Computed values

| Crystal | Space group | Method | Result |
|---|---|---|---|
| C$_9$H$_{10}$Br$_2$N$_2$O$_3$ | P-1 | r2SCAN+rVV10 | hole eff. mass (13° from [101]) 5.8 m0; effective hole mass along a direction 18° from the a axis 16 m0 |
| YNb(PO4)2(SO4) | Cc | r²SCAN | hole effective mass at 2° from the c axis 2.0 m0; hole effective mass m$_h$* at 2° from the (100) normal 20 m0; hole effective mass along [010] 21 m0 |
| La3Bi13Ti12O48 | P1 | r²SCAN | hole effective mass at 2° from the b axis 4.2 m0; effective hole mass along a direction 2° from the a axis 7.8 m0 |
| Ag3 Ca1 Cl6 | P-1 | r2SCAN+rVV10 | hole eff. mass (17° from [10−1]) 4.0 m0; hole eff. mass (14° from [111]) 7.0 m0; hole effective mass at 24° from the normal to the ac plane 28 m0 |
| Br5 Rb2 Ti1 | Pmmm | r2SCAN+U+rVV10 | m$_h$* (∥ a) 7.2 m0; effective mass of holes in the c direction 20 m0 |
| Ag2 Ba1 S2 | Pnma | r²SCAN | hole effective mass along [010] 0.32 m0; m$_h$* (∥ a) 1.6 m0; effective mass of holes in the c direction 2.1 m0 |
| CaReO$_4$Cl·2H$_2$O | Cmcm | r²SCAN | effective mass of holes in the c direction 9.4 m0; hole effective mass along [010] 15 m0; m$_h$* (∥ a) 25 m0 |
| In1 Na3 O8 P2 | P2$_1$/c | r²SCAN | hole effective mass at 3° from the c axis 3.0 m0; hole effective mass m$_h$* at 3° from the (100) normal 7.4 m0 |
| F5 K1 O1 Rb2 Ti1 | I4mm | r²SCAN | m* of holes parallel to the (001) plane 10 m0; effective mass of holes in the c direction 14 m0 |
| Sr5(BO3)3F | Pnma | r²SCAN | m$_h$* (∥ a) 5.4 m0 |
| As1 Ca1 Mn2 N1 | Cmcm | r²SCAN | effective mass of holes in the c direction 0.56 m0; m$_h$* (∥ a) 3.1 m0; hole effective mass along [010] 12 m0 |
| Cs2PbSn2Se4 | C2/m | r2SCAN+rVV10 | hole effective mass along [010] 0.25 m0; effective hole mass along a direction 16° from the a axis 1.6 m0; hole effective mass m$_h$* at 16° from the (001) normal 6.8 m0 |
| RaTcF6 | R-3m | r²SCAN | m* of holes parallel to the (001) plane 13 m0; effective mass of holes in the c direction 36 m0 |
| F2 O4 Rb1 S1 Sb1 | Pna2$_1$ | r²SCAN | hole effective mass along [010] 1.3 m0; effective mass of holes in the c direction 6.1 m0; m$_h$* (∥ a) 7.7 m0 |
| K4UO2(CO3)3 | C2/c | r²SCAN | hole eff. mass (9° from [10−1]) 45 m0 |
| ordered Na$_{0.375}$Li$_{0.625}$Br | R-3m | r²SCAN | m* of holes parallel to the (001) plane 1.8 m0; effective mass of holes in the c direction 2.3 m0 |
| RbSrDyCl6 | P-31c | r2SCAN+rVV10 | m* of holes parallel to the (001) plane 22 m0; effective mass of holes in the c direction 4.0 m0 |
| Ba1 La1 Mg1 O6 Ru1 | I-4 | r²SCAN | m* of holes parallel to the (001) plane 3.9 m0; effective mass of holes in the c direction 2.4 m0 |
| H1 Li1 O4 S1 | P2$_1$/c | r2SCAN+rVV10 | hole effective mass m$_h$* at 13° from the (100) normal 5.6 m0; hole effective mass at 13° from the c axis 14 m0; hole effective mass along [010] 27 m0 |
| K3ScNb2O8 | P-3m1 | r²SCAN | m* of holes parallel to the (001) plane 3.0 m0; effective mass of holes in the c direction 3.9 m0 |
| SrCuInP2 | C2/m | r²SCAN | hole effective mass along [010] 0.12 m0; hole effective mass m$_h$* at 4° from the (100) normal 1.3 m0; hole effective mass at 4° from the c axis 5.7 m0 |
| Bi1 P1 Se4 | C2/c | r2SCAN+rVV10 | hole effective mass m$_h$* at 5° from the (100) normal 0.80 m0; hole effective mass along [010] 1.5 m0; hole effective mass at 5° from the c axis 1.9 m0 |
| Al2 O4 Sr1 | Pnma | r²SCAN | m$_h$* (∥ a) 0.94 m0; effective mass of holes in the c direction 3.3 m0; hole effective mass along [010] 3.7 m0 |
| ZnP4O11 | P21/c | r²SCAN | effective hole mass along a direction 3° from the a axis 2.6 m0; hole effective mass m$_h$* at 3° from the (001) normal 8.3 m0 |
| CuB2C8N8 | C2/m | r2SCAN+rVV10 | m$_h$* (∥ a) 27 m0 |
| CsPbTbCl6 | P312 | r2SCAN+rVV10 | m* of holes parallel to the (001) plane 5.9 m0; effective mass of holes in the c direction 20 m0 |
| Br2 Sn2 Te1 | R-3m | r2SCAN+rVV10 | m* of holes parallel to the (001) plane 0.52 m0; effective mass of holes in the c direction 0.76 m0 |
| Ca1 F10 Mn2 | C2 | r2SCAN+U | effective hole mass along a direction 2° from the a axis 15 m0; hole effective mass along [010] 25 m0 |
| Ba1 Cd1 Se4 Si1 | Ama2 | r2SCAN+rVV10 | hole effective mass along [010] 0.44 m0; effective mass of holes in the c direction 1.2 m0; m$_h$* (∥ a) 2.7 m0 |
| Br6 Hg1 Np1 Rb2 | R-3 | r2SCAN+rVV10 | m* of holes parallel to the (001) plane 1.7 m0; effective mass of holes in the c direction 6.0 m0 |
| Ir1 Li2 O6 Pb1 | R3 | r²SCAN | m* of holes parallel to the (001) plane 3.8 m0; effective mass of holes in the c direction 2.0 m0 |
| Sr3LaCr2Mo2O12 | Pm | r2SCAN+U | hole effective mass along [010] 1.3 m0; m$_h$* (∥ a) 1.6 m0; effective mass of holes in the c direction 28 m0 |